Relaxed structures from a DFT study of these cases:
- a 2-atom Nb cluster on monolayer 1T-HfS2
- a single Nb adatom on monolayer 1T-HfS2
- a 3-atom Nb cluster on monolayer 1T-HfS2
- a 4-atom Nb cluster on monolayer 1T-HfS2
- a 5-atom Nb cluster on monolayer 1T-HfS2
- a 6-atom Nb cluster on monolayer 1T-HfS2

They can include metastable forms and reference structures, such as a clean host or a free molecule. Learned potentials proposed many of the starting structures, and made any amorphous part.

A slab (Hf16Nb5S32, net moment 1 μB), relaxed in r2SCAN+rVV10:
53
Lattice="14.534 0 0 7.267 12.5868 0 0 0 21.4" pbc="T T F"
S 14.553 2.188 1.936
S 14.687 8.303 1.93
S 10.817 8.374 1.929
S 19.918 11.476 1.936
S 12.692 11.619 1.928
S 7.245 2.122 1.991
S 10.878 2.111 1.955
S 3.634 2.18 1.971
S 9.052 5.251 1.991
S 12.783 5.278 1.979
S 7.199 8.348 1.971
S 16.356 11.465 1.977
S 9.057 11.552 1.974
S 16.421 5.257 2.125
S 18.194 8.323 2.127
S 5.442 5.247 2.151
Hf 12.828 9.377 3.035
Hf 14.492 0.026 3.171
Hf 10.934 6.29 3.317
Hf 14.556 12.56 3.317
Hf 10.896 0.017 3.383
Hf 12.698 3.143 3.383
Hf 9.059 3.16 3.436
Hf 3.574 0.142 3.476
Hf 1.868 3.106 3.507
Hf 5.428 3.088 3.505
Hf 14.585 6.239 3.527
Hf 7.304 6.34 3.503
Hf 5.514 9.416 3.507
Hf 8.933 9.418 3.478
Hf 16.424 9.423 3.525
Hf 3.672 6.27 3.585
S 11.012 10.432 4.572
S 9.089 1.024 4.824
S 12.693 1.063 4.789
S 10.923 4.204 4.824
S 12.682 7.466 4.805
S 14.412 10.457 4.801
S 7.294 4.178 4.916
S 14.495 4.181 4.913
S 18.162 10.53 4.913
S 1.472 1.076 4.96
S 5.721 1.071 5.008
S 9.194 7.093 5.008
S 16.338 7.351 4.992
S 7.069 10.774 4.963
S 3.657 4.135 5.084
S 5.516 7.352 5.083
Nb 3.556 1.69 5.876
Nb 7.582 8.663 5.876
Nb 9.263 11.434 5.95
Nb 10.268 8.965 6.221
Nb 11.891 11.804 6.239

A slab (Hf16Nb5S32, net moment 1 μB), relaxed in r2SCAN+rVV10:
53
Lattice="14.534 0 0 7.267 12.5868 0 0 0 21.4" pbc="T T F"
S 7.352 8.44 1.89
S 3.625 2.051 1.952
S 7.343 2.104 1.969
S 5.444 5.203 1.958
S 9.137 5.226 1.981
S 16.274 5.2 1.966
S 10.876 8.408 2.031
S 14.489 8.407 1.952
S 18.129 8.407 1.958
S 9.086 11.508 2.03
S 12.708 11.532 1.992
S 16.395 11.601 1.969
S 19.995 11.593 1.981
S 10.972 2.139 2.08
S 14.506 2.091 2.083
S 12.697 5.223 2.084
Hf 5.481 3.115 3.309
Hf 7.327 6.348 3.295
Hf 5.528 9.465 3.296
Hf 16.339 9.483 3.31
Hf 1.825 3.116 3.388
Hf 18.063 6.233 3.401
Hf 14.512 6.316 3.388
Hf 12.685 9.436 3.435
Hf 10.881 12.561 3.435
Hf 14.527 12.583 3.413
Hf 10.929 0.023 3.47
Hf 9.118 3.159 3.47
Hf 10.861 6.349 3.482
Hf 7.295 12.525 3.482
Hf 12.729 3.153 3.579
Hf 9.067 9.431 3.572
S 5.431 7.33 4.576
S 5.477 1.039 4.835
S 14.539 10.517 4.835
S 1.828 1.03 4.897
S 9.084 1.049 4.883
S 3.68 3.816 4.941
S 7.275 4.2 4.887
S 12.707 7.361 4.898
S 16.045 7.573 4.941
S 10.907 10.493 4.938
S 18.175 10.495 4.887
S 12.724 1.047 4.951
S 10.902 4.202 4.951
S 14.695 4.289 5.015
S 9.083 7.272 4.973
S 7.206 10.524 4.973
Nb 7.035 8.258 5.842
Nb 5.245 5.449 5.915
Nb 18.242 8.111 5.914
Nb 17.02 5.631 5.988
Nb 4.717 6.919 7.814

A slab (Hf16Nb5S32, net moment 0.4 μB), relaxed in PBEsol:
53
Lattice="14.3895 0 0 7.1948 12.4617 0 0 0 21.1873" pbc="T T F"
S 10.777 8.225 1.833
S 12.638 11.477 1.845
S 7.209 2.113 1.92
S 10.803 2.07 1.949
S 14.414 2.168 1.912
S 3.581 2.25 1.85
S 8.969 5.156 1.92
S 7.047 8.245 1.852
S 8.977 11.428 1.872
S 19.724 11.358 1.913
S 12.682 5.217 1.981
S 14.478 8.257 1.992
S 16.212 11.332 1.979
S 5.353 5.22 2.077
S 16.227 5.248 2.116
S 17.967 8.25 2.116
Hf 14.374 0.016 3.147
Hf 12.633 9.318 3.205
Hf 7.211 0.009 3.291
Hf 3.645 0.235 3.271
Hf 10.792 6.204 3.297
Hf 8.848 9.18 3.257
Hf 10.793 0.002 3.392
Hf 5.387 3.088 3.441
Hf 8.983 3.117 3.393
Hf 12.587 3.113 3.394
Hf 7.216 6.247 3.439
Hf 1.837 3.115 3.474
Hf 14.413 6.212 3.544
Hf 5.425 9.314 3.47
Hf 16.214 9.332 3.541
Hf 3.625 6.213 3.591
S 10.714 10.44 4.285
S 9.003 1.017 4.823
S 12.631 1.013 4.788
S 10.811 4.147 4.825
S 1.555 1.032 4.909
S 5.699 1.106 4.922
S 7.217 4.141 4.88
S 14.368 4.121 4.928
S 9.085 6.964 4.921
S 12.508 7.378 4.911
S 14.259 10.393 4.907
S 18.01 10.415 4.921
S 7.085 10.604 4.914
S 16.168 7.281 5.024
S 3.623 4.097 5.055
S 5.467 7.278 5.053
Nb 3.607 1.71 5.754
Nb 7.534 8.492 5.76
Nb 10.469 8.733 5.8
Nb 9.249 11.284 5.818
Nb 12.08 11.475 5.802

A slab (Hf16Nb5S32), relaxed in rev-vdW-DF2:
53
Lattice="14.5171 0 0 7.2586 12.5722 0 0 0 21.3752" pbc="T T F"
S 10.853 2.116 1.93
S 14.538 2.206 1.874
S 12.756 5.279 1.949
S 14.668 8.294 1.904
S 16.325 11.458 1.944
S 19.877 11.451 1.875
S 7.228 2.115 1.995
S 3.648 2.154 1.97
S 9.043 5.254 1.997
S 7.22 8.337 1.97
S 10.803 8.38 1.952
S 9.072 11.522 1.99
S 12.658 11.599 1.952
S 5.439 5.24 2.137
S 16.403 5.263 2.078
S 18.164 8.307 2.078
Hf 14.436 0.048 3.084
Hf 12.83 9.357 3.061
Hf 10.935 6.281 3.338
Hf 14.547 12.533 3.331
Hf 10.867 0.018 3.363
Hf 9.047 3.158 3.442
Hf 12.676 3.153 3.364
Hf 3.572 0.131 3.507
Hf 1.865 3.142 3.458
Hf 5.429 3.087 3.511
Hf 14.569 6.238 3.517
Hf 7.297 6.324 3.511
Hf 5.473 9.385 3.458
Hf 8.94 9.407 3.503
Hf 16.401 9.408 3.514
Hf 3.666 6.264 3.58
S 11.015 10.412 4.689
S 9.089 1.018 4.842
S 12.692 1.054 4.761
S 10.92 4.189 4.845
S 12.687 7.443 4.814
S 14.419 10.438 4.809
S 1.451 1.069 4.912
S 7.29 4.171 4.94
S 14.49 4.165 4.905
S 18.155 10.513 4.903
S 7.05 10.786 4.923
S 16.322 7.34 4.996
S 5.707 1.082 5.06
S 3.64 4.141 5.096
S 9.173 7.079 5.062
S 5.494 7.349 5.096
Nb 3.51 1.702 5.899
Nb 7.547 8.684 5.894
Nb 9.209 11.447 6.05
Nb 10.115 8.998 6.344
Nb 11.772 11.889 6.362

A slab (Hf16Nb5S32, net moment 0.3 μB), relaxed in PBEsol:
53
Lattice="14.3895 0 0 7.1948 12.4617 0 0 0 21.1873" pbc="T T F"
S 7.303 8.37 1.836
S 3.574 2.011 1.932
S 7.272 2.077 1.921
S 5.378 5.138 1.888
S 16.039 5.106 1.9
S 9.093 5.169 1.916
S 14.321 8.32 1.931
S 17.931 8.319 1.889
S 16.227 11.49 1.921
S 19.814 11.521 1.917
S 10.881 2.128 2.027
S 14.365 2.073 2.045
S 12.575 5.173 2.045
S 10.768 8.319 2.013
S 8.992 11.397 2.013
S 12.575 11.414 1.974
Hf 7.301 6.267 3.21
Hf 5.48 9.42 3.211
Hf 5.425 3.086 3.277
Hf 17.807 6.125 3.291
Hf 16.177 9.386 3.277
Hf 7.193 -0.001 3.382
Hf 10.815 0.029 3.421
Hf 1.805 3.082 3.4
Hf 9.03 3.122 3.42
Hf 14.363 6.252 3.4
Hf 12.568 9.345 3.431
Hf 10.78 12.443 3.431
Hf 12.607 3.125 3.548
Hf 10.786 6.268 3.474
Hf 9.002 9.351 3.533
Hf 7.224 12.438 3.474
S 5.352 7.244 4.367
S 5.43 1.041 4.826
S 7.234 4.164 4.839
S 14.408 10.413 4.825
S 18.015 10.414 4.839
S 1.811 1.017 4.917
S 8.999 1.042 4.857
S 12.591 1.039 4.934
S 3.653 3.765 4.928
S 10.793 4.154 4.934
S 12.579 7.29 4.917
S 15.879 7.511 4.928
S 10.793 10.385 4.937
S 14.552 4.248 5.038
S 8.96 7.193 4.955
S 7.111 10.394 4.956
Nb 5.234 5.402 5.745
Nb 18.087 8.063 5.743
Nb 6.883 8.127 5.778
Nb 16.771 5.529 5.87
Nb 4.796 6.924 7.634

A slab (Hf16Nb5S32, net moment 0.4 μB), relaxed in rev-vdW-DF2:
53
Lattice="14.5171 0 0 7.2586 12.5722 0 0 0 21.3752" pbc="T T F"
S 7.332 2.096 1.95
S 5.425 5.187 1.926
S 9.164 5.214 1.941
S 16.198 5.161 1.94
S 7.362 8.441 1.859
S 18.092 8.392 1.926
S 16.369 11.589 1.95
S 19.985 11.615 1.941
S 3.609 2.037 1.957
S 10.869 8.396 2.029
S 14.456 8.393 1.957
S 9.076 11.5 2.029
S 12.69 11.517 1.997
S 10.973 2.144 2.054
S 14.49 2.092 2.067
S 12.686 5.217 2.067
Hf 7.365 6.329 3.247
Hf 5.534 9.5 3.247
Hf 5.474 3.116 3.306
Hf 17.976 6.188 3.349
Hf 16.323 9.469 3.305
Hf 1.815 3.104 3.42
Hf 14.484 6.306 3.421
Hf 14.513 12.57 3.419
Hf 10.911 0.028 3.452
Hf 9.109 3.149 3.452
Hf 10.876 6.328 3.492
Hf 12.679 9.428 3.458
Hf 7.288 12.541 3.492
Hf 10.875 12.552 3.457
Hf 12.715 3.15 3.581
Hf 9.08 9.434 3.557
S 5.41 7.314 4.427
S 1.823 1.021 4.941
S 5.476 1.046 4.86
S 9.08 1.052 4.891
S 7.293 4.197 4.875
S 12.684 7.354 4.941
S 14.532 10.506 4.86
S 18.169 10.504 4.875
S 12.706 1.046 4.965
S 3.678 3.797 4.973
S 10.888 4.194 4.965
S 9.052 7.262 4.987
S 16.015 7.574 4.973
S 7.185 10.494 4.988
S 10.888 10.477 4.966
S 14.678 4.283 5.058
Nb 5.282 5.458 5.814
Nb 18.256 8.131 5.815
Nb 6.958 8.208 5.831
Nb 16.972 5.609 5.96
Nb 4.858 6.994 7.712

A slab (Hf16Nb6S32), relaxed in r2SCAN+rVV10:
54
Lattice="14.534 0 0 7.267 12.5868 0 0 0 21.4" pbc="T T F"
S 14.533 1.986 1.927
S 12.678 5.289 1.86
S 16.396 5.292 1.855
S 10.837 8.47 1.933
S 14.533 8.528 1.905
S 18.229 8.465 1.926
S 3.697 2.029 2.001
S 10.842 2.038 2.007
S 5.501 5.159 1.963
S 9.04 5.152 1.966
S 7.267 8.403 2.004
S 9.106 11.573 2.078
S 12.731 11.567 2.14
S 16.337 11.577 2.136
S 19.965 11.573 2.081
S 7.277 1.986 2.158
Hf 1.871 3.174 3.22
Hf 12.659 3.178 3.255
Hf 3.685 6.309 3.272
Hf 10.858 6.307 3.266
Hf 14.532 6.468 3.272
Hf 7.269 6.28 3.404
Hf 12.699 9.4 3.441
Hf 16.372 9.404 3.437
Hf 14.532 0.025 3.475
Hf 5.486 3.113 3.5
Hf 9.071 3.116 3.522
Hf 5.455 9.44 3.452
Hf 9.068 9.439 3.455
Hf 18.137 12.556 3.548
Hf 10.927 12.556 3.552
Hf 14.533 12.488 3.689
S 14.544 4.272 4.38
S 5.451 7.303 4.837
S 9.079 7.301 4.836
S 12.428 7.369 4.827
S 16.625 7.354 4.822
S 3.619 4.185 4.886
S 7.265 4.219 4.921
S 10.911 4.195 4.909
S 7.261 10.497 4.909
S 10.881 10.456 4.947
S 18.177 10.451 4.946
S 9.114 1.039 5.023
S 5.42 1.052 5.015
S 1.803 1.151 4.963
S 12.725 1.152 4.965
S 14.532 10.331 5.089
Nb 14.531 7.714 5.869
Nb 13.064 5.244 5.971
Nb 16.012 5.209 5.995
Nb 14.538 2.666 6.093
Nb 14.514 3.918 8.113
Nb 14.572 6.226 8.118

A slab (Hf16Nb6S32, net moment 2 μB), relaxed in r2SCAN+rVV10:
54
Lattice="14.534 0 0 7.267 12.5868 0 0 0 21.4" pbc="T T F"
S 8.906 5.155 1.889
S 12.779 5.209 1.921
S 10.92 8.498 1.876
S 16.338 11.635 1.927
S 12.694 11.651 1.928
S 10.855 2.132 1.974
S 14.565 2.09 2.019
S 7.25 8.312 1.973
S 18.22 8.325 1.953
S 14.579 8.402 1.966
S 20.023 11.547 1.958
S 9.118 11.589 2.002
S 7.16 2.132 2.114
S 5.415 5.135 2.143
S 16.39 5.182 2.073
S 3.634 2.083 2.185
Hf 10.762 6.246 2.958
Hf 16.399 9.498 3.205
Hf 9.053 9.434 3.28
Hf 0.019 -0.001 3.445
Hf 10.921 0.015 3.369
Hf 12.709 3.162 3.392
Hf 5.465 9.466 3.395
Hf 12.833 9.658 3.37
Hf 7.215 0.006 3.51
Hf 1.809 3.123 3.512
Hf 9.035 3.074 3.465
Hf 3.643 6.275 3.468
Hf 7.199 6.258 3.532
Hf 14.61 6.267 3.508
Hf 10.942 12.55 3.579
Hf 5.434 3.067 3.677
S 12.537 7.373 4.453
S 12.693 1.035 4.842
S 10.854 4.3 4.801
S 9.218 7.293 4.771
S 7.284 10.443 4.834
S 18.201 10.509 4.793
S 9.129 1.053 4.903
S 5.463 7.384 4.908
S 14.92 10.598 4.943
S 1.801 0.989 4.977
S 14.442 3.932 5.01
S 7.291 4.197 4.996
S 16.525 7.56 4.963
S 10.7 10.37 4.977
S 5.453 0.997 5.137
S 3.481 4.286 5.107
Nb 12.801 11.175 5.795
Nb 14.28 8.425 5.896
Nb 12.824 5.596 6.004
Nb 15.453 5.777 6.191
Nb 11.67 8.327 6.407
Nb 13.48 7.063 7.947

A slab (Hf16Nb6S32, net moment 2 μB), relaxed in r2SCAN+rVV10:
54
Lattice="14.534 0 0 7.267 12.5868 0 0 0 21.4" pbc="T T F"
S 14.543 2.168 1.887
S 12.731 5.272 1.93
S 14.669 8.326 1.855
S 19.904 11.482 1.897
S 3.67 2.136 2.002
S 10.831 2.12 1.966
S 16.481 5.232 2.022
S 9.018 5.252 2.041
S 7.245 8.334 1.983
S 18.23 8.298 2.04
S 10.808 8.404 1.988
S 16.3 11.515 1.99
S 9.09 11.561 2.008
S 12.684 11.625 2.015
S 7.24 2.126 2.068
S 5.502 5.214 2.18
Hf 12.819 9.378 3.05
Hf 14.465 0.004 3.148
Hf 12.691 3.144 3.34
Hf 10.892 6.271 3.31
Hf 7.256 0.029 3.423
Hf 10.875 0.011 3.371
Hf 1.864 3.115 3.412
Hf 14.634 6.231 3.365
Hf 16.459 9.403 3.4
Hf 9.045 3.172 3.51
Hf 3.727 6.281 3.54
Hf 5.526 9.401 3.465
Hf 3.57 0.133 3.565
Hf 5.412 3.075 3.59
Hf 7.306 6.381 3.586
Hf 8.907 9.458 3.56
S 10.991 10.415 4.685
S 12.69 1.071 4.756
S 10.95 4.213 4.837
S 14.519 4.197 4.818
S 12.758 7.33 4.764
S 14.537 10.402 4.827
S 9.111 1.024 4.879
S 1.455 1.127 4.927
S 16.324 7.339 4.883
S 18.156 10.501 4.859
S 7.039 10.765 4.913
S 7.288 4.197 4.996
S 5.647 1.03 5.099
S 3.602 4.168 5.073
S 9.255 7.227 5.072
S 5.439 7.354 5.088
Nb 3.494 1.816 5.92
Nb 7.427 8.635 5.851
Nb 9.095 11.527 6.034
Nb 12.615 9.418 6.131
Nb 11.667 11.905 6.419
Nb 10.159 9.152 6.519

A slab (Hf16Nb6S32), relaxed in r2SCAN+rVV10:
54
Lattice="14.534 0 0 7.267 12.5868 0 0 0 21.4" pbc="T T F"
S 14.53 1.985 1.907
S 12.677 5.298 1.869
S 16.389 5.301 1.866
S 10.843 8.464 1.933
S 14.534 8.527 1.919
S 18.223 8.464 1.933
S 3.704 2.035 1.999
S 10.836 2.038 2.005
S 5.496 5.156 1.969
S 9.04 5.157 1.97
S 7.267 8.403 2
S 9.106 11.569 2.067
S 12.741 11.564 2.137
S 16.328 11.565 2.138
S 19.962 11.569 2.067
S 7.269 1.99 2.166
Hf 1.864 3.168 3.22
Hf 12.672 3.176 3.245
Hf 3.682 6.312 3.271
Hf 10.855 6.313 3.276
Hf 14.529 6.465 3.297
Hf 7.269 6.285 3.406
Hf 12.696 9.391 3.448
Hf 14.534 0.025 3.46
Hf 5.47 3.116 3.513
Hf 9.069 3.116 3.513
Hf 5.461 9.443 3.453
Hf 9.072 9.443 3.452
Hf 16.369 9.393 3.451
Hf 10.927 12.55 3.534
Hf 18.142 12.553 3.536
Hf 14.535 12.483 3.693
S 14.542 4.257 4.388
S 5.456 7.308 4.836
S 9.076 7.31 4.838
S 1.798 1.158 4.942
S 12.735 1.153 4.948
S 3.606 4.191 4.884
S 7.266 4.218 4.919
S 10.922 4.194 4.895
S 12.422 7.366 4.852
S 16.645 7.362 4.851
S 7.266 10.504 4.903
S 10.88 10.461 4.942
S 18.187 10.46 4.943
S 5.415 1.04 5.012
S 9.117 1.04 5.015
S 14.533 10.329 5.097
Nb 14.532 7.666 5.907
Nb 13.074 5.221 6.004
Nb 15.985 5.222 6.021
Nb 14.531 2.678 6.138
Nb 14.522 3.913 8.16
Nb 14.537 6.225 8.167

A slab (Hf16Nb6S32), relaxed in r2SCAN+rVV10:
54
Lattice="14.534 0 0 7.267 12.5868 0 0 0 21.4" pbc="T T F"
S 12.806 5.312 1.458
S 14.706 2.048 1.732
S 10.887 8.522 1.682
S 10.75 2.04 1.798
S 8.861 5.109 1.785
S 14.532 8.382 1.811
S 16.413 5.233 1.876
S 18.185 8.31 1.942
S 9.123 11.538 1.887
S 19.95 11.512 1.905
S 7.252 8.313 1.965
S 12.8 11.533 1.976
S 16.302 11.59 1.968
S 3.664 2.14 2.104
S 7.187 2.081 2.119
S 5.412 5.156 2.122
Hf 10.85 6.259 2.629
Hf 12.779 3.145 2.72
Hf 14.527 6.184 3.212
Hf 12.709 9.335 3.244
Hf 16.321 9.408 3.216
Hf 21.78 12.584 3.239
Hf 9.078 9.445 3.312
Hf 10.939 12.57 3.337
Hf 10.907 -0.001 3.374
Hf 9.079 3.136 3.362
Hf 5.416 9.382 3.372
Hf 16.236 3.241 3.478
Hf 18.059 6.183 3.487
Hf 7.231 6.254 3.46
Hf 14.525 12.572 3.527
Hf 5.388 3.127 3.616
S 11.252 4.398 4.458
S 12.783 1.29 4.602
S 9.363 7.239 4.613
S 10.93 10.36 4.732
S 7.279 10.492 4.729
S 1.788 0.871 4.811
S 16.362 7.49 4.772
S 18.147 10.496 4.768
S 9.156 1.077 4.864
S 7.381 4.201 4.924
S 5.454 7.338 4.878
S 14.475 10.363 4.862
S 5.401 0.947 4.958
S 3.542 4.124 5.162
Nb 13.785 4.326 5.428
Nb 11.881 6.648 5.459
Nb 14.154 7.856 5.841
Nb 16.03 5.47 5.998
Nb 16.154 2.857 6.199
S 12.19 8.233 7.317
Nb 13.48 6.099 7.546
S 14.864 4.105 7.818

A slab (Hf16Nb6S32), relaxed in PBEsol:
54
Lattice="14.3895 0 0 7.1948 12.4617 0 0 0 21.1873" pbc="T T F"
S 14.543 8.219 1.834
S 3.644 2.141 1.941
S 10.735 2.11 1.93
S 14.407 2.166 1.854
S 12.619 5.235 1.918
S 7.165 8.235 1.937
S 8.989 11.429 1.941
S 16.165 11.377 1.918
S 19.717 11.363 1.853
S 7.155 2.13 2.002
S 8.927 5.199 2.003
S 16.317 5.196 2.008
S 18.049 8.194 2.008
S 10.695 8.321 1.95
S 12.53 11.502 1.952
S 5.429 5.171 2.142
Hf 12.704 9.281 3.004
Hf 14.34 0.026 3.128
Hf 7.216 0.017 3.288
Hf 10.787 0.012 3.326
Hf 12.578 3.112 3.326
Hf 10.788 6.204 3.287
Hf 1.859 3.085 3.414
Hf 14.504 6.155 3.376
Hf 5.453 9.309 3.413
Hf 16.31 9.285 3.376
Hf 3.494 0.151 3.498
Hf 5.349 3.05 3.542
Hf 8.957 3.136 3.486
Hf 7.224 6.305 3.54
Hf 8.812 9.362 3.494
Hf 3.677 6.186 3.559
S 10.869 10.341 4.629
S 12.563 1.054 4.744
S 9.004 0.992 4.822
S 14.371 4.149 4.833
S 10.836 4.17 4.822
S 12.607 7.285 4.777
S 14.385 10.361 4.777
S 17.985 10.402 4.833
S 1.441 1.103 4.882
S 16.158 7.287 4.898
S 6.967 10.659 4.878
S 5.588 0.983 5.041
S 7.212 4.145 4.961
S 9.134 7.139 5.034
S 3.584 4.139 5.081
S 5.4 7.287 5.08
Nb 3.461 1.796 5.828
Nb 7.366 8.566 5.832
Nb 12.502 9.397 6.041
Nb 8.997 11.425 5.981
Nb 10.015 9.023 6.408
Nb 11.584 11.737 6.412

A slab (Hf16Nb6S32), relaxed in rev-vdW-DF2:
54
Lattice="14.5171 0 0 7.2586 12.5722 0 0 0 21.3752" pbc="T T F"
S 14.531 2.188 1.879
S 12.731 5.279 1.941
S 14.671 8.294 1.854
S 16.311 11.479 1.944
S 19.887 11.466 1.879
S 7.223 2.144 2.03
S 10.83 2.128 1.958
S 3.675 2.16 1.964
S 9.012 5.244 2.03
S 16.46 5.237 2.03
S 7.228 8.311 1.963
S 18.212 8.271 2.032
S 10.79 8.394 1.979
S 9.06 11.534 1.973
S 12.643 11.602 1.981
S 5.48 5.215 2.166
Hf 12.819 9.361 3.026
Hf 14.461 0.031 3.141
Hf 7.28 0.012 3.313
Hf 10.89 6.26 3.31
Hf 10.881 0.014 3.362
Hf 1.879 3.108 3.449
Hf 12.687 3.14 3.359
Hf 14.635 6.208 3.402
Hf 5.508 9.391 3.45
Hf 16.458 9.366 3.404
Hf 3.521 0.158 3.538
Hf 9.037 3.164 3.525
Hf 8.883 9.446 3.537
Hf 5.397 3.074 3.569
Hf 3.711 6.24 3.576
Hf 7.292 6.362 3.568
S 10.966 10.433 4.661
S 12.671 1.067 4.78
S 12.726 7.348 4.804
S 14.516 10.447 4.806
S 9.081 1.001 4.86
S 1.441 1.114 4.927
S 10.932 4.209 4.859
S 14.499 4.19 4.864
S 16.304 7.348 4.929
S 18.14 10.491 4.868
S 7.019 10.768 4.925
S 7.274 4.182 4.996
S 5.643 0.994 5.082
S 3.616 4.172 5.11
S 9.218 7.191 5.076
S 5.451 7.35 5.111
Nb 3.489 1.801 5.873
Nb 7.443 8.651 5.872
Nb 9.08 11.525 6.044
Nb 12.607 9.482 6.094
Nb 10.105 9.111 6.467
Nb 11.678 11.835 6.473

A slab (Hf16Nb6S32), relaxed in PBEsol:
54
Lattice="14.3895 0 0 7.1948 12.4617 0 0 0 21.1873" pbc="T T F"
S 14.389 1.983 1.906
S 5.45 5.1 1.921
S 8.94 5.1 1.922
S 12.561 5.226 1.86
S 16.218 5.226 1.86
S 10.743 8.361 1.895
S 18.036 8.361 1.894
S 14.389 8.454 1.863
S 3.658 2.022 1.955
S 10.731 2.022 1.955
S 7.194 8.319 1.963
S 8.985 11.447 2.021
S 19.794 11.447 2.021
S 12.601 11.456 2.038
S 16.178 11.456 2.038
S 7.195 1.986 2.062
Hf 3.665 6.227 3.235
Hf 10.725 6.227 3.235
Hf 14.389 6.426 3.245
Hf 1.859 3.098 3.25
Hf 12.531 3.098 3.251
Hf 7.195 6.218 3.377
Hf 5.412 9.364 3.415
Hf 8.978 9.363 3.415
Hf 12.558 9.355 3.383
Hf 16.221 9.355 3.383
Hf 14.389 0.032 3.511
Hf 5.418 3.064 3.472
Hf 8.971 3.065 3.473
Hf 10.792 12.433 3.483
Hf 17.987 12.433 3.483
Hf 14.389 12.408 3.574
S 14.39 4.257 4.419
S 5.399 7.23 4.812
S 8.991 7.23 4.812
S 3.602 4.153 4.876
S 7.195 4.167 4.888
S 10.787 4.152 4.876
S 12.259 7.341 4.857
S 16.52 7.342 4.856
S 7.195 10.379 4.911
S 10.777 10.353 4.911
S 18.001 10.353 4.911
S 5.388 1.019 4.966
S 9.001 1.019 4.966
S 1.857 1.087 4.952
S 12.532 1.086 4.953
S 14.389 10.242 5.016
Nb 14.389 2.461 5.835
Nb 14.39 7.766 5.765
Nb 12.868 5.214 5.878
Nb 15.911 5.215 5.878
Nb 14.391 3.787 7.898
Nb 14.388 6.099 7.947

A slab (Hf16Nb6S32), relaxed in rev-vdW-DF2:
54
Lattice="14.5171 0 0 7.2586 12.5722 0 0 0 21.3752" pbc="T T F"
S 14.515 1.982 1.908
S 5.495 5.146 1.949
S 12.661 5.291 1.854
S 16.371 5.293 1.853
S 18.21 8.45 1.918
S 10.823 8.45 1.918
S 14.517 8.53 1.889
S 3.699 2.034 1.977
S 10.82 2.035 1.98
S 9.023 5.146 1.951
S 7.258 8.392 1.988
S 7.26 1.985 2.139
S 9.084 11.555 2.055
S 12.726 11.555 2.103
S 16.309 11.556 2.104
S 19.949 11.555 2.056
Hf 1.876 3.162 3.23
Hf 12.642 3.166 3.242
Hf 3.69 6.294 3.269
Hf 10.829 6.296 3.27
Hf 14.514 6.47 3.263
Hf 7.26 6.279 3.408
Hf 12.671 9.39 3.427
Hf 16.363 9.392 3.427
Hf 14.517 0.039 3.485
Hf 5.468 3.107 3.51
Hf 9.054 3.108 3.513
Hf 5.46 9.436 3.455
Hf 9.056 9.436 3.453
Hf 10.911 12.531 3.522
Hf 18.124 12.533 3.524
Hf 14.517 12.476 3.68
S 14.521 4.27 4.377
S 3.62 4.179 4.907
S 7.258 4.211 4.929
S 10.894 4.182 4.913
S 5.448 7.297 4.853
S 9.069 7.298 4.854
S 12.385 7.376 4.869
S 16.648 7.373 4.868
S 7.258 10.489 4.927
S 5.413 1.033 5.018
S 9.103 1.032 5.019
S 1.828 1.146 4.97
S 12.689 1.143 4.973
S 10.871 10.448 4.95
S 18.161 10.447 4.951
S 14.517 10.312 5.09
Nb 14.517 7.704 5.867
Nb 14.517 2.612 6.042
Nb 13.04 5.217 5.965
Nb 15.993 5.215 5.971
Nb 14.513 3.873 8.082
Nb 14.52 6.214 8.094
